Within DFT (PBEsol), Ti2Ta2AlC3 (P3m1) is found to have a bulk modulus K of 215 GPa. Within DFT (PBEsol), monoclinic Hf2V2C3 (C2/m) (remark: without LO-TO splitting) is found to have a highest phonon wavenumber at q = 0 (without LO–TO splitting) of 720 cm^-1.